compound	symmetry	theory	L* value	CIELAB a*	CIELAB b*	chroma in the CIE L*a*b* colour space
TiPt2	Cmcm	r2SCAN	78	0.00	-4	4
cubic CaLaMgSn	F-43m	r2SCAN	79	-4	-8	9